Simulation summary

an extra Ni atom in amorphous Zn2SiO4, charge +2, mean over cells by r2SCAN (remark: not checked against measurements; a learned potential made the glass) -> effective migration barrier over 10 Å, measured from the lowest site 2.42 eV
regular Si-O bond adjacent to the Si4O5N2/Si(001) interface, 1.4 Å into the amorphous Si4O5N2 from interface 1, total charge 0, reaction: among the atoms of Si-O + H2, a step that breaks H-H and forms Si-H and O-H by r2SCAN (remark: one path at one site in one model; the products have a lower arrangement; not checked against measurements) -> EFS − EIS 1.63 eV
a-SiC:H with 42 at.% H (modeled as Si40C44H60), reaction Si-H + CH3OH → Si-OCH3 + H2 of one molecule with one Si-H bond, at one 1.49 Å bond picked for a low transition state, with the attacked Si bonded to 1 H and 3 C, and the leaving H to 1 Si, with the molecule beside it, before it reacts by r2SCAN+rVV10 (remark: the glass is a bond-switching model) -> net atomic charge on the attacked Si (Bader) 2.73 e, net atomic charge of the leaving H from Bader analysis -0.67 e, partial charge (Bader) on the molecule's O -1.16 e, Bader charge on the transferred H atom 0.59 e
bare zinc-blende ZnS(110), surface Zn atom (bonded to 2 S, and to O of the adsorbate; 0.4 Å below the adsorbate-free surface's top heavy atom; one of 2 alike) beside reacted O3 (split into 3 × O (on S and Zn)), coverage 0.82 per nm² by r2SCAN ΔSCF on r2SCAN+rVV10 geometries (remark: its lab check passed, but had no case like this; its calibration, in a metal, may not carry over; other products may be lower) -> Zn 2p3/2 binding energy (referenced to the vacuum level of the adsorbate-free surface, calibrated to one measured line) 1027.39 eV
bixbyite yttrium(III) oxide, Ti substituting for Y (Ti_Y), in its lowest form at each charge by r2SCAN (remark: not checked against measurements) -> Ω_rel for q = -1 with EF at the valence-band maximum -4.2 Å3, defect relaxation volume in charge state -1 at EF = E_CBM -8.5 Å3
zincblende gallium(III) arsenide [F-43m], vacancy–As defect pair (V_Ga–As_Ga), net spin 2 μB at charge +1 and 1 μB at charge 0 by r2SCAN (remark: the same atoms are lower as another defect; the spin is unsure; depends on the cell's size; such values missed their lab check) -> Franck–Condon shift dFC in charge state +1, from the geometry of charge state 0 0.07 eV, Huang-Rhys parameter for charge state +1, from the relaxed geometry of charge state 0 5.5, ħω_eff, charge state q = +1, along the +1/0 configuration coordinate 10 meV, Franck–Condon shift dFC in charge state 0, from the geometry of charge state +1 0.09 eV, Huang-Rhys parameter for charge state 0, from the relaxed geometry of charge state +1 6.8, ħω_eff, charge state q = 0, along the +1/0 configuration coordinate 12 meV
unsupported w-ZnO(0001) film (P6_3mc, 7 cation layers), 2×2 cell, with 2 × (OH⁻ added on the positive face and H⁺ added on the negative face), doped with 1 Ca for Zn per 36 Å² cell, dopants in the outermost cation layer at the polarization's positive face by r2SCAN+rVV10 (remark: not checked against measurements) -> mean bond-vector displacement upon doping in cation plane 1, counted from the positive polarization face 0.34 angstrom, mean bond-vector displacement upon doping in cation plane 2, counted from the positive polarization face 0.06 angstrom, mean bond-vector displacement upon doping in cation plane 3, counted from the positive polarization face 0.02 angstrom, mean bond-vector displacement upon doping in cation plane 4, counted from the positive polarization face 0.01 angstrom, mean bond-vector displacement upon doping in cation plane 5, counted from the positive polarization face 0.00 angstrom, mean bond-vector displacement upon doping in cation plane 6, counted from the positive polarization face 0.00 angstrom
zinc-blende GaP [F-43m], Zr on Ga's site, net spin 0 μB at charge +1 and 1 μB at charge 0 by DD-r2SCAN (remark: from an extrapolated curve; such barriers missed their lab check, and real ones can be far lower) -> classical electron trapping barrier from configuration-coordinate potential energy curves, defect charge +1 before capture 2.13 eV
CCHCHCHCC on the (111) surface of platinum by r2SCAN+rVV10//rev-vdW-DF2 (remark: the same calculation in rev-vdW-DF2 missed its lab check) -> formation energy (reference species: CH4(g), H2(g)) 7.42 eV
IGZO (ZnInGaO4) [R3m], P substituting for O (P_O), on the 3a site with 3 Ga neighbours at a mean 1.91 Å by r2SCAN with HSE06 band edges (remark: a charge may not be stable; an unsure finite-size correction; the host's gap may be too narrow; this method missed its lab check) -> (5+/+) level relative to the valence band maximum 2.14 eV, (5+/+) level's depth below the conduction band minimum 0.89 eV
the aqueous cleavage of the Si-O bond of Si(OSiH3)2(OH)-OH (a cluster model of SiO2) by H3PO4 with H3O⁺, 3 further explicit waters, etchant at 1 mol/L, its parts already together, associative path by ωB97M-V/C-PCM//B3LYP-D4 (remark: this method missed its lab check) -> G(reactant complex) − G(separated reactants) at 25 °C 41.5 kJ/mol, G_rel of the 1st TS (forming Si–O bond, 25 °C, zero at separated reactants) 65.5 kJ/mol, ΔG of the first intermediate (adduct) vs. separated reactants at 25 °C 49.9 kJ/mol, G_rel of intermediate 2 (adduct, 25 °C, reference: reactants at infinite separation) 66.5 kJ/mol, Gibbs free energy of TS2 (Si–O bond cleavage) relative to the separated reactants at 25 °C 66.5 kJ/mol, free energy of the product complex with respect to the isolated reactants at 25 °C 27.6 kJ/mol
diamond cubic elemental silicon, N–Al defect pair (N_Si–Al_Si), net spin 0 μB at charge 0 and 1 μB at charge -1 by DD-r2SCAN (remark: such values missed their lab check) -> vertical excitation energy from the defect level to the CBM, initial charge state -1 0.90 eV, vertical emission energy for radiative hole capture at charge state -1 0.25 eV
8-formula-unit perovskite SrTiO3 cell containing 2 Er in place of Ti and 1 vacant O site, lowest arrangement found, stress-free, space group P1, pseudocubic axes a ≤ b ≤ c by r2SCAN+rVV10 (remark: not checked against measurements; omits the quantum motion that keeps real SrTiO3 non-polar; includes local shifts around the defects) -> average polar shift of Ti in the a direction 0.017 angstrom, average Ti polar off-centering along b 0.076 angstrom, mean polar off-centring of titanium along the c axis 0.070 angstrom
Ir(111) with no preadsorbed species, band of the bend of IrH bonded to 9 Ir (2 modes per cell) at the reacting site after the step OH* → O* + H* (earlier: OH is adsorbed alone), 1.0 nm² cell by rev-vdW-DF2 (remark: such values missed their lab check in r2SCAN+rVV10; the product may have lower forms) -> ω_harm (intensity-weighted mean) 408 cm⁻¹
Ir_Mo in Mo3Si(110) (Si-terminated, site depth 4.1 Å) by rev-vdW-DF2 (remark: this method missed its lab check on pure metals) -> energy to replace one molybdenum atom with iridium using the elemental solids as reservoirs 0.73 eV
wurtzite gallium(III) nitride [P6_3mc], Ge–Cd defect pair (Ge_Ga–Cd_Ga), charge +1, spin 1/2, about C1 symmetry, nucleus: N with 3 Ga at 1.94 to 1.95 Å and 1 Cd at 2.27 Å, with the most spin by DD-PBE0 on HSE06 geometries -> ¹⁴N Fermi contact hyperfine constant 17.3 MHz, axial part b of the ¹⁴N hyperfine interaction (A∥ = a_iso + 2b) 24.3 MHz, ¹⁴N nuclear quadrupole coupling constant 3.21 MHz, Voronoi atomic spin population ρ 0.499 electrons